DFT results

formula  system  method  result
Hf0.5Zr0.5O2:Al,Ti (P21/c monoclinic), Al on 6.25% and Ti on 3.12% of cation sites, compensating vacancies on 1.56% of O sites  stress-free, one quasi-random Zr15Hf14Al2TiO63 cell  r2SCAN+rVV10  effective coordination number of aluminum 5.3; mean Al bond length 1.923 Å; effective coordination number of hafnium 6.6; mean Hf bond length 2.118 Å; effective coordination number of zirconium 6.5; mean Zr bond length 2.127 Å
zinc blende Al0.67Sc0.33N with Ti on 8.33% of the cation sites and C on 8.33% of the anion sites  stress-free, one quasi-random Al28Sc16Ti4C4N44 cell  r2SCAN+rVV10  effective coordination number of aluminum 4.0; mean Al bond length 1.922 Å; effective coordination number of scandium 4.0; mean Sc bond length 2.081 Å; effective coordination number of titanium 4.0; mean Ti bond length 1.961 Å
rock salt AlN with Li on 12.5% of the cation sites and V on 12.5% of the cation sites  stress-free, one quasi-random Al36Li6V6N48 cell  r2SCAN+rVV10  effective coordination number of aluminum 5.8; mean Al bond length 2.014 Å; effective coordination number of vanadium 4.5; mean V bond length 1.907 Å; effective coordination number of lithium 5.9; mean Li bond length 2.104 Å